formula; space group; method; net magnetic moment [μB per atom]
Zr5Pb3Te; P63/mcm; r2SCAN; 0.00
monoclinic LiLuW2O8; #13; r2SCAN; 0.00